DFT results

Within r2SCAN+rVV10, a neutral Se monovacancy in Ge₄SeS₃ (P-1) (at the Se-rich extreme) is found to have an E_form of 2.32 eV.
Within DFT (r2SCAN), a neutral O monovacancy in Cd₂Ir₂O₇ pyrochlore (at the O-rich extreme) is found to have an E_form of 1.61 eV.
A neutral Ta monovacancy in β-Li₃TaO₄ (C2/c) (at the Ta-rich extreme) was studied in DFT (r2SCAN), where its E_form equals 14.62 eV.
Within DFT (r2SCAN), a neutral N monovacancy in Si₁₅C₁₂N₄ (I-43m) (at the N-rich extreme) is found to have an E_form of 4.73 eV.
A neutral O vacancy in YIrO4 (P21/c) (O-rich) was studied in DFT (r2SCAN), where its E_form equals 2.77 eV.
Within DFT (r2SCAN), a neutral Nb monovacancy in intermetallic Nb₃Ga (P4/mmm) (at the Nb-rich extreme) is found to have an E_form of 1.24 eV.
A neutral O vacancy in InPaO4 (C2/c) (O-rich) was studied in DFT (r2SCAN), where its E_form equals 4.48 eV.
A neutral N monovacancy in scandium indium nitride Sc₄InN₃ (P6₃/mmc) (at the N-rich extreme) was studied in DFT (r2SCAN), where its E_form equals 4.75 eV.
A neutral Te vacancy in Sr5Bi2Te2 (R3) (Te-rich) was studied in r2SCAN+rVV10, where its E_form equals 4.52 eV.
Within DFT (r2SCAN), a neutral N vacancy in Ti26Ta3Nb3N32 (R3m) (N-rich) is found to have an E_form of 2.09 eV.
A neutral Te monovacancy in lanthanum indium telluride LaInTe₂ (R-3m) (at the Te-rich extreme) was studied in r2SCAN+rVV10, where its E_form equals 3.92 eV.
Within r2SCAN+U, a neutral O vacancy in cubic BaFeO3 (Pm-3m) (O-rich) is found to have an E_form of 0.23 eV.
Within DFT (r2SCAN), a neutral Se vacancy in Ba11As4Se5 (C2) (Se-rich) is found to have an E_form of 4.95 eV.
Within DFT (r2SCAN), a neutral Cd monovacancy in CdInAsTe (Pmn2₁) (at the Cd-rich extreme) is found to have an E_form of 2.50 eV.
A neutral Te monovacancy in lutetium aluminum telluride LuAlTe₃ (Pnma) (at the Te-rich extreme) was studied in HSE06+D3, where its E_form equals 2.83 eV.
A neutral Ga vacancy in BiGaO3 (Pcca) (Ga-rich) was studied in DFT (r2SCAN), where its E_form equals 7.72 eV.
A neutral Te monovacancy in Sr₈Bi₃AsTe₂ (C2) (at the Te-rich extreme) was studied in r2SCAN+rVV10, where its E_form equals 4.55 eV.
Within r2SCAN+U, a neutral O monovacancy in Rb₂Ni₂C₆O₁₅ (R-3c) (at the O-rich extreme) is found to have an E_form of 3.04 eV.
A neutral Ni vacancy in LiHf3NiPd2AlSn2 (Imm2) (Ni-rich) was studied in DFT (r2SCAN), where its E_form equals 2.89 eV.
Within DFT (r2SCAN), a neutral Ga vacancy in Gd12Ga4O23 (Pm) (Ga-rich) is found to have an E_form of 2.23 eV.
Within DFT (r2SCAN), a neutral O monovacancy in copper protactinium oxide Cu₃Pa₇O₁₉ (P6₃/m) (at the O-rich extreme) is found to have an E_form of 4.93 eV.
Within DFT (r2SCAN), a neutral O vacancy in TlAg3Al4O12 (Im-3) (O-rich) is found to have an E_form of 2.39 eV.
Within DFT (r2SCAN), a neutral O vacancy in KBa3Sr4Ir4Ta4O24 (P-3m1) (O-rich) is found to have an E_form of 3.18 eV.
Within DFT (r2SCAN), a neutral Fe monovacancy in intermetallic WFeIr₂ (Cmcm) (at the Fe-rich extreme) is found to have an E_form of 2.37 eV.